DFT results

reduced-density amorphous InGaZnO$_{4}$ (ρ = 5.24 g cm⁻³), O atom (bonded to 2 In and 1 Ga; 3.11 Å from the defect) at an O vacancy (charge +2; the missing O was bonded to 1 In, 1 Ga and 2 Zn; nearest metals In at 2.3 Å, Zn at 2.4 Å, Zn at 2.5 Å, Ga at 2.8 Å and Zn at 3.4 Å)
functional: DFT-r2SCAN
remark: such values missed their lab check; a learned potential made the glass
quadrupole coupling C_Q of ¹⁷O: 6.07 MHz
field-gradient asymmetry η: 0.38